According to one-shot HSE06 on r2SCAN+rVV10 orbitals and geometries, an m-ZrO2 (001) slab in vacuum (P21/c, 6 cation layers) (2×1 cell, bare, doped with 1 Ce for Zr per 54 Å² cell, dopants in the second cation layer) (remark: the same calculation in r2SCAN+rVV10 missed its lab check) has an E(Ce at site) − E(Ce at mid-film), negative if favorable of -0.365 eV per Ce.